First-principles data

Calculations on C2H4O2 (Pna21) with DD-RSH-CAM yield a calculated direct band gap of 10.70 eV.